DFT results

According to r2SCAN on HSE06 geometries, a pair made of a scandium-for-aluminum substitution and a beryllium-for-aluminum substitution in wurtzite AlN (P6_3mc) (charge 0, spin 1/2, about C1 symmetry, nucleus: Al with 4 N at 1.87 to 1.90 Å, 1.88 Å from the atom with the most spin, the lower in isotropic coupling's size of 2 such) has a ²⁷Al CQ of 4.81 MHz and a net unpaired spin inside the atomic Voronoi polyhedron of -0.003 electrons.